| crystal | symmetry | system | theory | remark | result |
|---|---|---|---|---|---|
| intermetallic Y<sub>5</sub>RuCu<sub>4</sub> | - | (110)-oriented slab, t ≈ 7 Å, outermost Cu atoms replaced with Au | DFT-PBEsol | - | work function 3.55 eV |
| intermetallic ScAuIn | P6<sub>3</sub>/mmc | - | hybrid DFT (HSE06) | - | computed band gap 0.00 eV |
| (110)-oriented lanthanum yttrium sulfide surface | P2<sub>1</sub>/m | 10.6 Å thick film | r2SCAN+SOC | doubtful: it includes the strain energy of another functional's geometry | surface energy 0.76 J/m2 |
| α-strontium metasilicate | - | B<sub>Si</sub> defect (site 1 of 2), site fraction 1/6 | DFT (LDA) | - | net spin moment of the cell 0.999 μB; largest spin moment on one atom 0.368 μB |
| Mn2CoZn | - | (110) film, about 8 Å thick, with Ge for the outermost Zn | DFT (r2SCAN) | - | density of states within about 0.2 eV of the Fermi level 0.507 states/eV per atom; spin polarisation near the Fermi level 4.89 %; largest spin moment on one atom 3.672 μB |
| intermetallic Ba<sub>4</sub>Sr<sub>2</sub>Ca<sub>3</sub> | C2/m | - | r2SCAN+rVV10 | - | density of states within about 0.2 eV of the Fermi level 1.473 states/eV per atom |
| Cu1 K2 Na2 Pd1 S4 | Cm | - | PET-OMAD-S (machine-learned potential) | - | bulk modulus 36 GPa |
| YPt2Cu2 | I4/mmm | - | MACE-MPA-0 (machine-learned potential) | - | energy of formation -0.58 eV/atom |
| Au8Sn | I4/mmm | (110) surface, 12.5 Å film | DFT-PBEsol | - | density of states within about 0.2 eV of the Fermi level 0.342 states/eV per atom |
| intermetallic Rh<sub>2</sub>NiAl | Fm-3m | Pt<sub>Ni</sub> defect, site fraction 1/8 | DFT (r2SCAN) | - | density of states within about 0.4 eV of the Fermi level 0.596 states/eV per atom; spin polarisation near the Fermi level -50.12 %; net spin moment of the cell 15.81 μB; largest spin moment on one atom 1.168 μB |
| (11-20)-oriented intermetallic Ba<sub>2</sub>NiZn surface | R3m | 8.7 Å thick film | DFT (r2SCAN) | - | density of states within about 0.2 eV of the Fermi level 0.728 states/eV per atom |
| lanthanum ruthenium iridium phosphide LaRuIrP<sub>2</sub> | P4/nmm | - | hybrid DFT (HSE06) | - | density of states within about 0.4 eV of the Fermi level 0.262 states/eV per atom |
| iridium nickel gallium silicide Ir<sub>2</sub>Ni<sub>4</sub>GaSi | P-4m2 | Co<sub>Si</sub> defect, site fraction 1/4 | r2SCAN+rVV10 | - | density of states within about 0.4 eV of the Fermi level 0.713 states/eV per atom; spin polarisation near the Fermi level -47.68 %; net spin moment of the cell 14.31 μB; largest spin moment on one atom 2.082 μB |
| (100)-oriented intermetallic CrRh surface | Cmmm | 5.7 Å thick film | DFT (r2SCAN) | doubtful | density of states within about 0.2 eV of the Fermi level 1.071 states/eV per atom |
| Cd3Se2Te | Cc | (010) surface, 11.4 Å film | r2SCAN+rVV10 | doubtful: it includes the strain energy of another functional's geometry | surface energy 0.38 J/m2 |
| (010)-oriented ytterbium orthotantalate surface | P2/c | 10.7 Å thick film | hybrid DFT (HSE06) | doubtful: it includes the strain energy of another functional's geometry | surface energy 0.68 J/m2 |
| Cr5Ge3C | P63/mcm | - | SCAN+rVV10 | doubtful: it includes the strain energy of another functional's geometry | energy of formation 0.03 eV/atom |
| Cu1 Ga1 Se4 Si1 | I-4 | Li<sub>i</sub><sup>0</sup> defect, relative to the pure elements, supercell of 35 atoms | SevenNet-0 (machine-learned potential) | - | defect formation energy -1.67 eV |
| tungsten molybdenum nitride WMo<sub>3</sub>N<sub>2</sub> | P-4m2 | V<sub>W</sub><sup>0</sup> defect, relative to the pure elements, supercell of 24 atoms | DFT (r2SCAN) | - | defect formation energy 0.74 eV |
| YScB4 | P6/mmm | - | DFT (r2SCAN) | - | lattice constant a 3.215 Å; lattice constant c 7.409 Å |
| gold silicide Au<sub>4</sub>Si | C222<sub>1</sub> | - | DFT (r2SCAN) | - | density of states within about 0.2 eV of the Fermi level 0.101 states/eV per atom |
| Ta8Pt | Fmmm | (001) surface, 6.8 Å film | PET-MAD-S 1.6 (machine-learned potential) | - | surface energy 2.90 J/m2 |
| 1T-niobium(IV) sulfide | - | Br<sub>S</sub> defect, site fraction 1/18 | rVV10 | - | density of states within about 0.4 eV of the Fermi level 0.455 states/eV per atom |
| TaP | I41md | S substituting for P, 1 in 18 | DFT (r2SCAN) | - | lattice constant a 3.318 Å; lattice constant c 11.42 Å; mean distance from the doped site to its 6 nearest neighbours 2.534 Å; change in volume per atom -0.195 % |
| yttrium platinum boride YPt<sub>6</sub>B<sub>2</sub> | P-31m | Ga<sub>B</sub> defect, site fraction 1/6 | hybrid DFT (HSE06) | - | substitution energy 1.54 eV |
| sodium lithium silver chloride NaLiAg<sub>4</sub>Cl<sub>6</sub> | Cmmm | - | hybrid DFT (HSE06) | - | computed band gap 2.72 eV |
| (010)-oriented Hf3 P1 Te3 surface | P2<sub>1</sub>/m | 7.6 Å thick film | DFT (r2SCAN) | - | computed band gap 0.00 eV |
| MgSeO4 | I-4 | - | N12-SX | - | mean electron mass 0.68 m_e |
| (11-20)-oriented Be1 S3 Te2 Zn4 surface | R3m | 5.9 Å thick film | DFT (r2SCAN) | - | ionization energy 5.72 eV |
| RbCl2F | Cm | (010) surface, 6.9 Å film | PET-MAD-S 1.6 (machine-learned potential) | - | surface energy 0.15 J/m2 |
| magnesium hafnium carbide MgHf<sub>2</sub>C | R-3m | (11-20) surface plane, 9.8 Å thick film | DFT (r2SCAN) | - | mean distance to the nearest neighbour 2.429 Å; distance between the film's outermost nuclei 8.095 Å; shortest distance between two atoms 2.097 Å |
| intermetallic TaIr | P4/mmm | Nb<sub>Ta</sub> defect, x_Nb = 25% | OFR2 | - | density of states within about 0.4 eV of the Fermi level 0.771 states/eV per atom |